Simulation summary

K2NaY5Bi4Se2 in R-3m; r2SCAN+rVV10; magnetization M 0.0 Bohr magnetons per atom
YSiO in R-3m; GGA-PBEsol; magnetization M 0.0 Bohr magnetons per atom
AgTa2Se4 in Pmm2; r²SCAN; magnetization M 0.0 Bohr magnetons per atom
Ca3Zr5O13 in P-1; r²SCAN; magnetization M 0.0 Bohr magnetons per atom
Sr2CePtO6 in P21/c; r2SCAN+U; magnetization M 0.0 Bohr magnetons per atom
CsIr4GaAl2Ge in P4/nmm; r2SCAN+rVV10; magnetization M 0.0 Bohr magnetons per atom
Cu2ZnSiSe2S2 in C2; HSE; magnetization M 0.0 Bohr magnetons per atom
BiBeSiBO6 in Pca21; r2SCAN+rVV10; magnetization M 0.0 Bohr magnetons per atom